DFT results

crystal	space group	theory	remark	result
trigonal CaMg2N2 (0001)/hexagonal BN (0001) stack	-	r2SCAN+rVV10 with HSE06 band edges	-	valence offset (film less substrate) 3.85 eV; conduction offset (film less substrate) 1.64 eV
bilayer InSiS3	-	r2SCAN+rVV10	this method failed a lab check: work of separation	work of separation 0.241 J/m²
cubic GeTe (100)/rock-salt NiO (100) stack	-	r2SCAN+rVV10 with HSE06 band edges	-	valence offset (film less substrate) 1.49 eV; conduction offset (film less substrate) -2.86 eV
1L-Bi2Te3/1L-ZrNCl	-	r2SCAN+rVV10 with HSE06 band edges	this method failed a lab check: barrier for holes	hole barrier from the lower sheet into the upper -1.80 eV
BeNi on amorphous Al2O3	-	r²SCAN	a learned potential made the glass; this method failed a lab check: effective work function on HfO₂	effective work function 3.97 eV
zircon-type HfSiO4 (101)/rhombohedral CsICl2 (11-20) stack	-	r2SCAN+rVV10 with HSE06 band edges	-	valence offset (film less substrate) -0.213 eV; conduction offset (film less substrate) 3.87 eV
I4/mmm NbPd3(001) on P63/mmc Al5C3N(0001)	-	r2SCAN+rVV10 with HSE06 band edges	this method failed a lab check: a barrier's change between two metals on one substrate	electron barrier 0.619 eV; hole barrier 1.68 eV
1L-CaI2/1L-ZrNBr	-	r2SCAN+rVV10	-	binding energy 9.91 meV/Å²; spacing 3.71 Å; interface dipole 0.000197 eV
cubic ZnS (110) with a cubic GaP (110) overlayer	-	r2SCAN+rVV10	-	work of separation 1.67 J/m²; shortest distance across 2.32 Å; interface dipole 0.0397 eV
SrPd2Bi2	P21/m	r2SCAN+rVV10	-	volume 25.1 Å³/atom
wurtz-stannite Cu2MgSiS4 (010) with a rhombohedral Pd20Te7 (01-12) overlayer	-	r2SCAN+rVV10	-	shortest distance across 2.40 Å; interface dipole -0.0348 eV
hexagonal Tb (10-10)/C-type Pr2O3 (100) contact	-	r2SCAN+rVV10 with HSE06 band edges	this method failed a lab check: a barrier's change between two metals on one substrate; 4f levels left out	electron barrier 0.433 eV; hole barrier 4.61 eV
Al0.875Ga0.125As0.5625P0.4375/Al0.1875Ga0.8125As0.125P0.875 heterostructure on a (001) GaAs substrate	-	HSE06 + SOC	-	electron barrier from the first layer into the second 0.0806 eV; hole barrier from the first layer into the second -0.289 eV; theoretical first layer's gap 1.90 eV; theoretical second layer's gap 1.69 eV
tetragonal SrMoO4 (101)/orthorhombic SrCaSn (101) stack	-	r2SCAN+rVV10 with HSE06 band edges	-	valence offset (film less substrate) -4.83 eV; conduction offset (film less substrate) -0.264 eV
SiGe (110) with a SrSi overlayer	-	r²SCAN	-	interface energy 0.498 J/m²
orthorhombic Bi2TeO6 (010) with a tetragonal FePt (001) overlayer	-	r2SCAN+rVV10	-	shortest distance across 1.87 Å; interface dipole -1.09 eV